When oxygen vacancy in amorphous In–Zn–O (In:Zn = 2:1) (168-atom cell, configuration 6, Fermi energy at the conduction band edge, ½O2 reference) is calculated with r²SCAN (remark: a learned potential made the glass; not checked against measurements), the defect formation energy at the lowest-energy site, q = +2 is 1.50 eV.

When interstitial H in amorphous Ga-Zn oxide (Ga:Zn = 5:1) (174-atom sample no. 4, Fermi level at the conduction band minimum, against ½H2) is calculated with HSE (remark: a learned potential made the glass; not checked against measurements), the defect formation energy at the lowest-energy site, q = +1 is -0.46 eV and the defect formation energy at the lowest-energy site (q = -1, only the hydride counted for q = -1) is 0.25 eV.

We ran HSE06 (relaxed in HSE06) on H_i in a-In-Zn-O (In:Zn = 1:1) (162-atom cell, configuration 7, Fermi energy at the conduction band edge, ½H2 reference) (remark: a learned potential made the glass; not checked against measurements) and found that its defect formation energy at the lowest-energy site, q = +1 is -1.41 eV and its defect formation energy at the lowest-energy site (q = -1, only the hydride counted for q = -1) is 0.84 eV.

When V_O in amorphous In-Ga-Zn-O (In:Ga:Zn = 4:2:3 at. ratio) (168-atom cell, configuration 6, Fermi energy at the conduction band edge, ½O2 reference) is calculated with DD-PBE0 (remark: a learned potential made the glass; not checked against measurements; corrected for the glass's own relaxation), the defect formation energy at the lowest-energy site, q = +2 is 2.71 eV.

We ran HSE on interstitial H in amorphous In-Ga-Zn oxide (In:Ga:Zn = 3:1:1) (168-atom sample no. 6, Fermi level at the conduction band minimum, against ½H2) (remark: a learned potential made the glass; not checked against measurements) and found that its defect formation energy at the lowest-energy site, q = +1 is -1.23 eV, its defect formation energy at the lowest-energy site (q = -1, only the hydride counted for q = -1) is 1.10 eV and its minimum formation energy across sites in the -1 charge state (O–H configuration with two electrons trapped nearby) is 0.01 eV.

We ran HSE on an O vacancy in amorphous InGaZnO4 (cooled at 270 K/ps) (mean over samples, Fermi level at the conduction band minimum, against ½O2) (remark: a learned potential made the glass; not checked against measurements) and found that its defect formation energy at the lowest-energy site, q = +2 is 2.12 eV and its defect formation energy at the lowest-energy site, q = 0 is 2.36 eV.

We ran DD-PBE0 on H interstitial in amorphous In-Ga-Zn-O (In:Ga:Zn = 1:3:6) (154-atom cell, configuration 6, Fermi energy at the conduction band edge, ½H2 reference) (remark: a learned potential made the glass; not checked against measurements) and found that its defect formation energy at the lowest-energy site, q = +1 is -0.25 eV, its defect formation energy at the lowest-energy site (q = -1, only the hydride counted for q = -1) is 0.09 eV and its minimum formation energy across sites in the -1 charge state (O–H configuration with two electrons trapped nearby) is -0.55 eV.

When H interstitial in amorphous In-Ga-Zn-O (In:Ga:Zn = 4:1:1) (174-atom cell, configuration 5, Fermi energy at the conduction band edge, ½H2 reference) is calculated with HISS (remark: a learned potential made the glass; not checked against measurements), the defect formation energy at the lowest-energy site (q = -1, only the hydride counted for q = -1) is 0.18 eV.